Calculated properties

[r2SCAN] LiNbRuGe (F-43m): elastic constant C44 = 116.7 GPa, Poisson's ratio (Hill average) = 0.300, longitudinal speed of sound in a polycrystal = 6.025 km/s, transverse speed of sound in a polycrystal = 3.220 km/s, elastic Debye temperature = 443.2 K
[MACE-MPA-0 (machine-learned potential)] LaCu₂Ga₂ (P4/nmm), in the SrCu₂Ga₂ lattice: elastic constant C44 = 35.73 GPa, Poisson's ratio (Hill average) = 0.303, longitudinal speed of sound in a polycrystal = 3.841 km/s, transverse speed of sound in a polycrystal = 2.040 km/s, elastic Debye temperature = 252.6 K
[PET-OMAD-S (machine-learned potential)] KCdBiBr₆ (P312): elastic constant C44 = 4.37 GPa, Poisson's ratio (Hill average) = 0.347, longitudinal speed of sound in a polycrystal = 2.032 km/s, transverse speed of sound in a polycrystal = 0.983 km/s, elastic Debye temperature = 99.96 K
[PET-OMat-S (machine-learned potential)] Ni₂Cu₄Al₉ (P3̄m1): elastic constant C44 = 59.35 GPa, Poisson's ratio (Hill average) = 0.260, longitudinal speed of sound in a polycrystal = 6.532 km/s, transverse speed of sound in a polycrystal = 3.720 km/s, elastic Debye temperature = 505.4 K
[PET-MAD-S 1.6+D3(BJ) (machine-learned potential)] gallium vanadate (GaVO₄) (I4₁/amd): elastic constant C44 = 100.3 GPa, Poisson's ratio (Hill average) = 0.375
[MACE-MPA-0 (machine-learned potential)] YLuC3N6 (R3): elastic constant C44 = 24.43 GPa, Poisson's ratio (Hill average) = 0.367, longitudinal speed of sound in a polycrystal = 5.846 km/s, transverse speed of sound in a polycrystal = 2.681 km/s, elastic Debye temperature = 358.7 K
[PET-OMat-S (machine-learned potential)] Sc₂PdAu (P4/mmm): elastic constant C44 = 45.02 GPa, Poisson's ratio (Hill average) = 0.371, longitudinal speed of sound in a polycrystal = 4.113 km/s, transverse speed of sound in a polycrystal = 1.863 km/s, elastic Debye temperature = 234.4 K
[MACE-MPA-0 (machine-learned potential)] Ga₃Al₂P₂Sb₃ (I4̄m2), in the Ga₃Al₂As₂Sb₃ lattice: elastic constant C44 = 39.94 GPa, Poisson's ratio (Hill average) = 0.239, longitudinal speed of sound in a polycrystal = 4.520 km/s, transverse speed of sound in a polycrystal = 2.646 km/s, elastic Debye temperature = 290.5 K
[HSE06] MoPt3 (Pm-3m): elastic constant C44 = 145.4 GPa, largest spin moment on one atom = 1.892 μB, Poisson's ratio (Hill average) = 0.322, longitudinal speed of sound in a polycrystal = 4.747 km/s, transverse speed of sound in a polycrystal = 2.431 km/s, elastic Debye temperature = 326.6 K
[SevenNet-l3i5 (machine-learned potential)] SrMg₅Bi₄ (P3̄m1): elastic constant C44 = 8.32 GPa, Poisson's ratio (Hill average) = 0.412, longitudinal speed of sound in a polycrystal = 2.787 km/s, transverse speed of sound in a polycrystal = 1.076 km/s, elastic Debye temperature = 115.7 K
[MACE-MPA-0 (machine-learned potential)] CaRhFeP₂ (I4̄m2): elastic constant C44 = 54.21 GPa, Poisson's ratio (Hill average) = 0.185, longitudinal speed of sound in a polycrystal = 5.072 km/s, transverse speed of sound in a polycrystal = 3.153 km/s, elastic Debye temperature = 418.3 K
[MACE-MPA-0 (machine-learned potential)] LaPtAs (I41md): elastic constant C44 = 18.40 GPa, Poisson's ratio (Hill average) = 0.370, longitudinal speed of sound in a polycrystal = 3.696 km/s, transverse speed of sound in a polycrystal = 1.677 km/s, elastic Debye temperature = 197.6 K
[PET-OMat-S (machine-learned potential)] CrNi₈ (I4/mmm): elastic constant C44 = 137.7 GPa, Poisson's ratio (Hill average) = 0.289, longitudinal speed of sound in a polycrystal = 6.026 km/s, transverse speed of sound in a polycrystal = 3.284 km/s, elastic Debye temperature = 493.3 K
[MACE-MPA-0 (machine-learned potential)] BeCdHgTe₃ (P3m1): elastic constant C44 = 11.50 GPa, Poisson's ratio (Hill average) = 0.344, longitudinal speed of sound in a polycrystal = 3.101 km/s, transverse speed of sound in a polycrystal = 1.511 km/s, elastic Debye temperature = 159.1 K
[PET-OMat-S (machine-learned potential)] Zn3GaFeO6 (R3m): elastic constant C44 = 48.17 GPa, Poisson's ratio (Hill average) = 0.356, longitudinal speed of sound in a polycrystal = 6.253 km/s, transverse speed of sound in a polycrystal = 2.953 km/s, elastic Debye temperature = 435.0 K
[Stillinger-Weber (force field)] CdHgZnS₃ (P3m1): elastic constant C44 = 29.32 GPa, Poisson's ratio (Hill average) = 0.311, longitudinal speed of sound in a polycrystal = 4.650 km/s, transverse speed of sound in a polycrystal = 2.437 km/s, elastic Debye temperature = 284.9 K